r²SCAN with HSE06 band edges predicts that Sr on C's site in 3C-SiC (space group F-43m) (in the growth that favours it most, with chemical potentials relative to the elements of -0.88 eV for Sr and -0.41 eV for C) (remark: not converged with the cell's size; not checked against measurements) has an E_f(q = +2, EF = E_VBM) of 8.52 eV, an E_f(q = +1, EF = E_VBM) of 10.08 eV and an energy of defect formation with the Fermi level at the gap centre of 10.74 eV.